Q: What does r2SCAN + Boltzmann transport with a constant mean free path give for filled β-Mn-type Ni₂Mo₃N (r²SCAN geometry) (remark: not checked against measurements)?
A: The orbital magnetoresistance with the field perpendicular to the current (three-axis average, field × mean free path = 100 T nm) is 2.6 %, the orbital magnetoresistance with the field perpendicular to the current (three-axis average, field × mean free path = 1000 T nm) is 65 %, the longitudinal Lorentz-force magnetoresistance Δρ/ρ0 (three-axis mean, B × mean free path = 100 T nm) is 1.6 % and the longitudinal Lorentz-force magnetoresistance Δρ/ρ0 (three-axis mean, B × mean free path = 1000 T nm) is 23 %.

Task: estimate the HSE06 result for O-site P in MgO (Fm3̄m) (total magnetization (μB): 2 for q = +1, 1 for q = 0) (remark: such energies were too low in their lab check).
Answer: vertical PL energy, conduction band electron captured by the defect at q = +1 3.30 eV, E_abs for electron photoemission to the conduction band from q = 0 (vertical) 5.41 eV, vertical emission energy for radiative capture of a hole by the defect in charge state 0 1.13 eV and vertical photoionization energy for hole emission from charge state +1 3.24 eV

Task: estimate the ωB97M-V//ωB97X-D3(BJ) result for the gas-phase dissociation AlMe2(PH3)⁺ → AlMe(PH3) + CH3⁺ (remark: not checked against measurements).
Answer: energy of dissociation at 0 K 6.65 eV

Task: estimate the optB88-vdW//r2SCAN+rVV10 result for the reaction [C5H4N]* + MoO2Cl2 → Cl* + [C5H4N]MoO2Cl* at a full inhibitor layer of pyridine (bound by pyridine → C5H4N* + ½ H2; 4.5 per nm²) on bare (100) face of TiN (1.78 nm² surface unit cell) (remark: not checked against measurements).
Answer: reaction energy to the adsorbed products, relative to the separated reactants 0.64 eV

Task: estimate the rev-vdW-DF2 result for BHCl₂_ads on rhodium (211) (remark: this method missed its lab check on binding energies; some starts fell apart, so it may be short-lived).
Answer: ΔG_ads (harmonic approximation, 200 °C, 10 Pa) -0.82 eV, ΔG_ads (harmonic approximation, 300 °C, 10 Pa) -0.56 eV and ΔG_ads (harmonic approximation, 400 °C, 10 Pa) -0.31 eV

Task: estimate the scalar-relativistic r2SCAN result for the fluorine–bromine neutral-atom pair in isolation (energetically most favorable electronic state identified).
Answer: gap from the lowest to the next electron configuration found with the atoms 0.2 Å apart 0.96 eV, gap from the lowest to the next electron configuration found with the atoms 0.25 Å apart 0.85 eV and gap from the lowest to the next electron configuration found with the atoms 0.45 Å apart 0.41 eV

Q: What does HSE06 on r2SCAN geometries give for a Ga atom (bonded to 4 O; 3.76 Å from the defect) at interstitial H (charge +1; as a hydroxyl; nearest metals Zn at 2.4 Å, Zn at 2.4 Å, Ga at 2.7 Å, In at 2.9 Å and Zn at 3.4 Å) in InGaZnO₄ (amorphous, low density, 4.75 g/cm³) (remark: such values missed their lab check; a learned potential made the glass)?
A: The ⁷¹Ga quadrupolar coupling constant C_Q is 13.6 MHz.

Q: What does PBEsol ΔSCF on r2SCAN+rVV10 geometries give for an O atom (bonded to C, and to Cu of the surface; accepting an H bond from O) of intact adsorbed acetylacetone (enol) on bare (111)-oriented copper surface (surface coverage 1.14 nm⁻²) (remark: its lab check passed, but had no case like this)?
A: The O 1s XPS peak position on a Fermi-referenced binding-energy scale calibrated with one measured line is 531.35 eV.

Q: What does scalar-relativistic r2SCAN give for the phosphorus–thallium neutral-atom pair in isolation (lowest-lying state found, unrestricted orbitals)?
A: The expectation value of the S² operator with the atoms 1.2 Å apart is 0.00, the expectation value of the S² operator with the atoms 1.3 Å apart is 0.00, the expectation value of the S² operator with the atoms 1.4 Å apart is 0.00, the expectation value of the S² operator with the atoms 1.5 Å apart is 0.00, the expectation value of the S² operator with the atoms 1.6 Å apart is 0.00 and the expectation value of the S² operator with the atoms 1.8 Å apart is 0.00.

Q: What does CCSD(T)//ωB97X-D3(BJ) give for the gas-phase dissociative ionization e⁻ + nHexNH2 → CH3CH2CH2CH2CH2CH2NH + H⁺ + 2 e⁻ (parent molecule: hexylamine)?
A: The thermochemical threshold at 0 K is 17.83 eV.

Q: What does PBE0-D3(BJ) give for the gas-phase reaction MoOCl3 + H2 → Mo(O)HCl2 + HCl (remark: not checked against measurements)?
A: The enthalpy of activation at 298 K (one step, relative to separated reactants) is 91.9 kJ/mol and the entropy of the transition state relative to the separated reactants at 298 K and 1 bar, single step is -117 J/(mol K).

Task: estimate the HSE06 result for F on O's site in HfZrO4 (Pc) (polar orthorhombic phase, Hf and Zr in alternate (001) planes, charge 0, spin 1/2, on the O site with 1 Hf and 2 Zr at a mean 2.11 Å, about C1 symmetry, nucleus: Hf with 7 O at 2.05 to 2.25 Å, 3.25 Å from the atom with the most spin) (remark: hardly checked against measurements for such a metal; the isotropic part lacks core polarization).
Answer: ¹⁷⁷Hf isotropic hyperfine parameter a_iso -8.03 MHz and ¹⁷⁷Hf dipolar HFC A_dip (A∥ = A_iso + 2A_dip) 2.52 MHz

Task: estimate the LAK on r2SCAN geometries result for an In atom (bonded to 5 O and 1 H; to 5 O without the defect; 1.97 Å from the defect) at interstitial H (charge -1; as H on metal; nearest metals In at 1.9 Å, In at 2.0 Å, Ga at 3.0 Å, In at 3.1 Å and In at 3.4 Å) in amorphous indium-gallium oxide (3:1 In:Ga) (remark: such values missed their lab check, which had only other elements; a learned potential made the glass; usually not the lowest form at this charge; includes a lasting rearrangement of the glass).
Answer: QCC C_Q for In-115 358 MHz

Q: What does r2SCAN+rVV10 give for single Ca atom on free-standing monolayer 1H-WS₂ with a single W vacancy (remark: this method missed its lab check)?
A: The Eb at the lowest-energy site, relative to the free atom (positive = bound) is 6.42 eV, the transition-state energy relative to the isolated atom, for passage through the sheet is -4.49 eV, the energy change on moving one Ca atom from the bulk to its most stable site is -4.19 eV, the saddle-point energy for Ca permeation through the sheet, relative to bulk Ca is -2.25 eV, the energy of the lowest-energy site referenced to the adatom on the pristine sheet is -5.21 eV and the energy at the through-sheet saddle point with respect to an adatom on the defect-free sheet is -3.27 eV.

Task: estimate the LDA result for vacancy-compensated Ga-doped ZrO₂ in the antipolar Pbca structure, 12.5% Ga on cation sites, 3.12% V_O on O sites (fully relaxed, single Zr₂₈Ga₄O₆₂ SQS) (remark: not checked against measurements; the polar phase is strongly distorted).
Answer: energy relative to the polar orthorhombic Pca2_1 phase 23.0 meV per formula unit

Task: estimate the HISS result for Ir on Si's site in α-quartz SiO2 (P3221) (net spin 3 μB at charge 0 and 2 μB at charge -1, in a metastable form at charge -1) (remark: such barriers missed their lab check, and real ones can be far lower).
Answer: Marcus electron-capture barrier, q = 0 2.08 eV

Q: What does r2SCAN give for an In atom (bonded to 5 O; 3.61 Å from the defect) at an O vacancy holding one H (charge +1; as H on metal; the missing O was bonded to 3 In; nearest metals In at 2.0 Å, In at 2.3 Å, In at 2.4 Å, In at 3.1 Å and In at 3.6 Å) in a-InGaZnO (In:Ga:Zn = 10:1:1) (remark: such values missed their lab check, which had only other elements; a learned potential made the glass)?
A: The QCC C_Q for In-115 is -131 MHz and the EFG tensor asymmetry is 0.48.

Task: estimate the rev-vdW-DF2//PBE0-D3(BJ) result for the gas-phase reaction Ir(C2H4)2Cp → Ir(C2H4)Cp + C2H4 (remark: not checked against measurements).
Answer: reaction enthalpy at 298 K 197.2 kJ/mol

Task: estimate the HSE06 result for polar o-phase HfO₂ with Ce replacing 6.25% of the cations plane by plane, in adjacent cation planes normal to its b axis (unstrained Hf₃₀Ce₂O₆₄ supercell).
Answer: direction-averaged clamped-strain static permittivity 22.0, ε11^S (static, a = long axis) 19.3, εb at fixed strain (static) 23.6 and static relative permittivity εr along the polar c-axis at constant strain 23.2

Q: What does rev-vdW-DF2 give for the reaction cyclo[CH(O)CHCHCHCHCH]* + O* → cyclo[CCHCHCH(O)CHCH]* + OH* on Mo(110) (remark: this method missed its lab check)?
A: The Ea relative to separately adsorbed reactants is 1.72 eV.

Q: What does PBEsol give for rutile-type TiO₂ with 1 Al on the Ti sublattice and 1 F on the O sublattice per 8-formula-unit cell (lowest-energy configuration found, (101) film coherently strained to MoO₂, space group P1, ideal rutile axes) (remark: not checked against measurements; for one orientation of the dopants)?
A: The length of lattice vector a is 4.649 angstrom, the length of lattice vector b is 4.846 angstrom, the c is 2.899 angstrom, the V per formula unit is 32.62 Å3 and the max. cell-angle deviation from 90° is 2.4 deg.

Q: What does rev-vdW-DF2//r2SCAN+rVV10 give for the reaction Ta(NMe2)5 → Ta(NMe2)4* + NMe2* (dissociative adsorption) on bare Ir(111) facet (surface cell area 1.02 nm²) (remark: not checked against measurements)?
A: The adsorption energy before reaction, E(adsorbed) − E(separated) is -1.36 eV, the E(product) − E(separated reactants) is -2.05 eV and the reaction energy for the lowest-energy site found, from separated reactants to product is -2.42 eV.

Task: estimate the rev-vdW-DF2//r2SCAN+rVV10 result for the reaction O-H* + Hf(NEtMe)4 → O-Hf(NEtMe)3* + HNEtMe (first ligand exchange) on hydroxylated (1̄11) surface of monoclinic ZrO₂, bearing 4.5 bridging OH groups per square nanometre (surface cell area 1.33 nm²) (remark: r2SCAN+rVV10 missed its lab check on barriers).
Answer: overall kinetic barrier for reaction and desorption (largest cumulative climb between any state and a later one) 0.38 eV

Task: estimate the r2SCAN+rVV10 result for the reaction Al-O + CH3OH → Al-OCH3 + H-O of one molecule with one Al-O bond in Al₂O₃ with an amorphous structure (at one 1.73 Å bond picked for a low transition state, with the attacked Al bonded to 4 O, and the leaving O to 3 Al at angles of 127° and 134° to the bond, before the molecule comes) (remark: a learned potential made the glass).
Answer: Bader atomic charge Q of the attacked aluminum centre 2.49 e and net Bader charge on the departing O -1.66 e